1. a-Ga-Zn-O (cation ratio Ga:Zn = 1:1), O vacancy holding two H (charge +1; as two H on metals; the missing O was bonded to 2 Ga and 1 Zn; nearest metals Ga at 2.0 Å, Zn at 2.0 Å, Ga at 2.4 Å, Zn at 3.1 Å and Ga at 3.2 Å): HSE06 (remark: not checked against measurements; a learned potential made the glass; the structure isn't a minimum in HSE06) energy relative to the mean of the two neighbouring charge states (positive if this form is never stable) 1.99 eV
2. amorphous In-Ga-Zn oxide (In:Ga:Zn = 4:1:1), O vacancy (charge +1; the missing O was bonded to 3 In and 1 Zn; nearest metals In at 2.2 Å, In at 2.3 Å, Zn at 2.6 Å, In at 2.6 Å and Ga at 3.3 Å): HSE06 (remark: not checked against measurements; a learned potential made the glass; it may ionize in a larger cell) energy relative to the mean of the two neighbouring charge states (positive if this form is never stable) 1.00 eV
3. amorphous In-Ga-Zn-O (In:Ga:Zn = 1:4:1), O vacancy holding one H (charge 0; as H on metal; the missing O was bonded to 1 In, 2 Ga and 1 Zn; nearest metals Ga at 1.8 Å, Zn at 2.1 Å, In at 2.3 Å, Ga at 2.5 Å and Ga at 3.5 Å): HSE06 (remark: not checked against measurements; a learned potential made the glass; it may ionize in a larger cell) energy relative to the mean of the two neighbouring charge states (positive if this form is never stable) 1.25 eV
4. amorphous In-Ga-Zn-O (In:Ga:Zn = 2:1:3), O vacancy (charge +1; the missing O was bonded to 1 In and 2 Zn; nearest metals Zn at 1.5 Å, In at 2.0 Å, Zn at 2.6 Å, Zn at 3.3 Å and Zn at 3.4 Å): HSE06 (remark: not checked against measurements; a learned potential made the glass; it may ionize in a larger cell) energy relative to the mean of the two neighbouring charge states (positive if this form is never stable) 0.79 eV
5. a-In-Ga-O (cation ratio In:Ga = 1:1), O vacancy holding one H (charge 0; as H on metal; the missing O was bonded to 2 In and 1 Ga; nearest metals Ga at 1.8 Å, In at 2.3 Å, In at 2.6 Å, In at 3.7 Å and In at 3.7 Å): HSE06 (remark: not checked against measurements; a learned potential made the glass; it may ionize in a larger cell) energy relative to the mean of the two neighbouring charge states (positive if this form is never stable) 0.31 eV
6. non-crystalline InGaZnO4 formed by cooling at 270 kelvin per picosecond, O vacancy (charge +1; the missing O was bonded to 2 In and 1 Ga; nearest metals Ga at 1.8 Å, In at 2.0 Å, In at 2.5 Å, Ga at 3.5 Å and In at 3.5 Å): HSE06 (remark: not checked against measurements; a learned potential made the glass) energy relative to the mean of the two neighbouring charge states (positive if this form is never stable) 0.58 eV
7. amorphous In-Ga-Zn oxide (In:Ga:Zn = 2:3:1), O vacancy (charge +1; the missing O was bonded to 2 In, 1 Ga and 1 Zn; nearest metals In at 1.9 Å, Zn at 2.2 Å, In at 2.4 Å, Ga at 2.6 Å and Ga at 3.7 Å): HSE06 (remark: not checked against measurements; a learned potential made the glass; it may ionize in a larger cell) energy relative to the mean of the two neighbouring charge states (positive if this form is never stable) 0.17 eV
8. amorphous In-Ga-Zn-O (In:Ga:Zn = 1:2:1), O vacancy (charge +1; the missing O was bonded to 1 In and 2 Ga; nearest metals Ga at 1.7 Å, In at 1.8 Å, Ga at 2.8 Å, Zn at 3.3 Å and Ga at 3.4 Å): HSE06 (remark: not checked against measurements; a learned potential made the glass) energy relative to the mean of the two neighbouring charge states (positive if this form is never stable) 0.64 eV
9. a-In-Zn-O (cation ratio In:Zn = 5:1), O vacancy (charge +1; the missing O was bonded to 1 In and 2 Zn; nearest metals Zn at 1.8 Å, In at 2.0 Å, Zn at 2.3 Å, In at 3.1 Å and In at 3.6 Å): HSE06 (remark: not checked against measurements; a learned potential made the glass; it may ionize in a larger cell) energy relative to the mean of the two neighbouring charge states (positive if this form is never stable) 0.74 eV
10. amorphous In-Ga-Zn oxide (In:Ga:Zn = 3:2:1), O vacancy (charge +1; the missing O was bonded to 1 In, 1 Ga and 1 Zn; nearest metals In at 2.2 Å, Ga at 2.5 Å, Zn at 2.6 Å, Zn at 2.7 Å and In at 3.4 Å): HSE06 (remark: not checked against measurements; a learned potential made the glass; it may ionize in a larger cell) energy relative to the mean of the two neighbouring charge states (positive if this form is never stable) 0.18 eV
11. a-Ga-Zn-O (cation ratio Ga:Zn = 5:1), O vacancy holding one H (charge 0; as H on metal; the missing O was bonded to 3 Ga and 1 Zn; nearest metals Ga at 1.6 Å, Ga at 1.9 Å, Ga at 2.3 Å, Zn at 2.7 Å and Ga at 3.4 Å): HSE06 (remark: not checked against measurements; a learned potential made the glass) energy relative to the mean of the two neighbouring charge states (positive if this form is never stable) 0.69 eV
12. amorphous In-Ga-Zn-O (In:Ga:Zn = 5:1:6), O vacancy (charge +1; the missing O was bonded to 1 In, 1 Ga and 2 Zn; nearest metals Ga at 1.6 Å, In at 2.1 Å, Zn at 2.2 Å, Zn at 2.9 Å and Zn at 2.9 Å): HSE06 (remark: not checked against measurements; a learned potential made the glass; it may ionize in a larger cell) energy relative to the mean of the two neighbouring charge states (positive if this form is never stable) 0.75 eV
13. a-Ga-Zn-O (cation ratio Ga:Zn = 1:5), O vacancy (charge +1; the missing O was bonded to 4 Zn; nearest metals Zn at 1.8 Å, Zn at 2.3 Å, Zn at 2.5 Å, Zn at 2.7 Å and Zn at 3.1 Å): HSE06 (remark: not checked against measurements; a learned potential made the glass; it may ionize in a larger cell) energy relative to the mean of the two neighbouring charge states (positive if this form is never stable) 0.80 eV
14. amorphous In-Ga-Zn-O (In:Ga:Zn = 1:3:6), O vacancy holding two H (charge +1; as two H on metals; the missing O was bonded to 4 Zn; nearest metals Zn at 1.8 Å, Zn at 2.1 Å, Zn at 2.5 Å, Zn at 2.8 Å and Ga at 3.4 Å): HSE06 (remark: not checked against measurements; a learned potential made the glass; the structure isn't a minimum in HSE06) energy relative to the mean of the two neighbouring charge states (positive if this form is never stable) 2.48 eV
15. amorphous In-Ga-Zn-O (In:Ga:Zn = 1:1:2), O vacancy (charge +1; the missing O was bonded to 1 In and 2 Zn; nearest metals Zn at 1.9 Å, In at 2.0 Å, Zn at 2.4 Å, Zn at 2.8 Å and In at 3.4 Å): HSE06 (remark: not checked against measurements; a learned potential made the glass) energy relative to the mean of the two neighbouring charge states (positive if this form is never stable) 0.81 eV
16. a-Ga2O3, O vacancy holding one H (charge 0; as H on metal; the missing O was bonded to 3 Ga; nearest metals Ga at 1.8 Å, Ga at 1.8 Å, Ga at 2.5 Å, Ga at 3.1 Å and Ga at 3.4 Å): HSE06 (remark: not checked against measurements; a learned potential made the glass) energy relative to the mean of the two neighbouring charge states (positive if this form is never stable) 1.32 eV
17. amorphous In-Ga-Zn-O (In:Ga:Zn = 1:3:2), O vacancy (charge +1; the missing O was bonded to 1 Ga and 3 Zn; nearest metals Zn at 1.4 Å, Ga at 1.6 Å, Ga at 3.2 Å, Zn at 3.2 Å and Ga at 3.6 Å): HSE06 (remark: not checked against measurements; a learned potential made the glass) energy relative to the mean of the two neighbouring charge states (positive if this form is never stable) 0.98 eV
18. a-In-Ga-O (cation ratio In:Ga = 3:1), O vacancy (charge +1; the missing O was bonded to 3 In and 1 Ga; nearest metals Ga at 1.8 Å, In at 2.3 Å, In at 2.4 Å, In at 3.2 Å and In at 3.7 Å): HSE06 (remark: not checked against measurements; a learned potential made the glass; it may ionize in a larger cell) energy relative to the mean of the two neighbouring charge states (positive if this form is never stable) 0.82 eV
19. amorphous In-Ga-Zn-O (In:Ga:Zn = 3:1:1), O vacancy holding one H (charge 0; as H on metal; the missing O was bonded to 4 In; nearest metals In at 2.1 Å, In at 2.1 Å, In at 2.6 Å, In at 2.6 Å and In at 2.9 Å): HSE06 (remark: not checked against measurements; a learned potential made the glass; it may ionize in a larger cell) energy relative to the mean of the two neighbouring charge states (positive if this form is never stable) 0.88 eV
20. a-In-Ga-O (cation ratio In:Ga = 1:5), O vacancy (charge +1; the missing O was bonded to 3 Ga; nearest metals Ga at 1.7 Å, Ga at 1.9 Å, Ga at 2.3 Å, In at 3.5 Å and Ga at 3.7 Å): HSE06 (remark: not checked against measurements; a learned potential made the glass) energy relative to the mean of the two neighbouring charge states (positive if this form is never stable) 1.47 eV
21. amorphous In-Ga-Zn-O (In:Ga:Zn = 4:2:3), O vacancy (charge +1; the missing O was bonded to 3 In and 1 Zn; nearest metals Zn at 2.0 Å, In at 2.1 Å, In at 2.6 Å, In at 3.1 Å and Zn at 3.6 Å): HSE06 (remark: not checked against measurements; a learned potential made the glass; it may ionize in a larger cell) energy relative to the mean of the two neighbouring charge states (positive if this form is never stable) 0.98 eV
22. amorphous In-Ga-Zn-O (In:Ga:Zn = 1:1:4), O vacancy (charge +1; the missing O was bonded to 1 Ga and 2 Zn; nearest metals Ga at 1.8 Å, Zn at 2.0 Å, Zn at 2.3 Å, Zn at 3.1 Å and Zn at 3.1 Å): HSE06 (remark: not checked against measurements; a learned potential made the glass) energy relative to the mean of the two neighbouring charge states (positive if this form is never stable) 0.53 eV
23. a-In-Zn-O (cation ratio In:Zn = 1:1), O vacancy (charge +1; the missing O was bonded to 1 In and 3 Zn; nearest metals In at 1.7 Å, Zn at 2.2 Å, Zn at 2.4 Å, Zn at 2.9 Å and Zn at 3.3 Å): HSE06 (remark: not checked against measurements; a learned potential made the glass; it may ionize in a larger cell) energy relative to the mean of the two neighbouring charge states (positive if this form is never stable) 0.40 eV
24. a-In-Ga-O (cation ratio In:Ga = 2:1), O vacancy (charge +1; the missing O was bonded to 3 In; nearest metals In at 1.9 Å, In at 2.1 Å, In at 2.3 Å, In at 3.4 Å and In at 3.4 Å): HSE06 (remark: not checked against measurements; a learned potential made the glass) energy relative to the mean of the two neighbouring charge states (positive if this form is never stable) 0.19 eV
25. amorphous In-Ga-Zn-O (In:Ga:Zn = 5:1:3), O vacancy (charge +1; the missing O was bonded to 4 In; nearest metals In at 2.0 Å, In at 2.3 Å, In at 2.4 Å, In at 2.6 Å and In at 3.7 Å): HSE06 (remark: not checked against measurements; a learned potential made the glass; it may ionize in a larger cell) energy relative to the mean of the two neighbouring charge states (positive if this form is never stable) 0.45 eV
26. a-In2O3, O vacancy (charge +1; the missing O was bonded to 4 In; nearest metals In at 2.0 Å, In at 2.3 Å, In at 2.4 Å, In at 2.8 Å and In at 4.0 Å): HSE06 (remark: not checked against measurements; a learned potential made the glass; it may ionize in a larger cell) energy relative to the mean of the two neighbouring charge states (positive if this form is never stable) 1.07 eV
27. amorphous In-Ga-Zn oxide (In:Ga:Zn = 10:1:1), O vacancy (charge +1; the missing O was bonded to 3 In and 1 Zn; nearest metals In at 2.2 Å, In at 2.2 Å, Zn at 2.7 Å, In at 2.8 Å and Zn at 3.7 Å): HSE06 (remark: not checked against measurements; a learned potential made the glass) energy relative to the mean of the two neighbouring charge states (positive if this form is never stable) 1.20 eV
28. amorphous In-Ga-Zn oxide (In:Ga:Zn = 2:1:2), O vacancy (charge +1; the missing O was bonded to 2 In and 2 Zn; nearest metals In at 2.3 Å, In at 2.3 Å, Zn at 2.7 Å, Zn at 3.1 Å and In at 3.7 Å): HSE06 (remark: not checked against measurements; a learned potential made the glass; it may ionize in a larger cell) energy relative to the mean of the two neighbouring charge states (positive if this form is never stable) 0.36 eV
29. amorphous In-Zn oxide (In:Zn = 2:1), O vacancy (charge +1; the missing O was bonded to 2 In and 2 Zn; nearest metals In at 1.8 Å, Zn at 2.3 Å, Zn at 2.6 Å, In at 2.6 Å and Zn at 3.3 Å): HSE06 (remark: not checked against measurements; a learned potential made the glass; it may ionize in a larger cell) energy relative to the mean of the two neighbouring charge states (positive if this form is never stable) 0.96 eV